HSE06 ΔSCF on r²SCAN+rVV10 geometries run on hydroxyl-covered m-HfO2(-111) with terminal OH at 2.3/nm², bridging OH at 2.3/nm² and H2O at 2.3/nm², surface Hf atom (bonded to 6 O, and to O of the adsorbate; 1.9 Å below the adsorbate-free surface's top heavy atom) beside the adsorbed product of the step O-H* + Ti(OiPr)4 → O-Ti(OiPr)3* + iPrOH, surface coverage 0.76 nm⁻² (remark: its lab check passed, but had no case like this; its calibration, in a metal, may not carry over; the product may have lower forms; less sure for a transition metal in a compound) finished: Hf 4f7/2 core ionization energy (relative to the vacuum level of the surface with no adsorbate, calibrated using one experimental peak) = 20.93 eV